Calculated properties

CuNiSb (F-43m) | MACE-MPA-0 (machine-learned potential) | formation energy -0.11 eV/atom
MgCd5Te6 (Pm) | r2SCAN meta-GGA | formation energy -0.65 eV/atom